Simulation summary

Compound  Symmetry  Theory  Remark  Heat of formation [eV/atom]  experiment
Ba4Cl3F5  Pm  RPBE+D3  doubtful: it includes the strain energy of another functional's geometry  -3.33  -
ZnNi2O4  Fd-3m  PBEsol  -  -1.03  -
ordered Sn₀.₂₅Si₀.₇₅  Fmm2, no. 42  PET-MAD-S 1.6 (machine-learned potential)  -  0.22  -
zinc-blende BP  F-43m  PBEsol  doubtful: it includes the strain energy of another functional's geometry  -0.44  formation enthalpy = -115.5 kJ/mol (cubic, 298 K)